Q: What does at 532 nm, r2SCAN carried to HSE06's gap by Miller's rule give for orthorhombic phosphorus oxynitride in Pna2_1 (wavelength: 532)?
A: The maximum phase-matched d_eff at 532 nm is 1.99 pm/V, the nonlinear optical figure of merit d²/n³ for phase matching at 532 nm is 0.74 pm²/V², the d_powder(532 nm) is 2.22 pm/V and the maximum SHG coefficient d for all-parallel polarizations at 532 nm is 3.83 pm/V.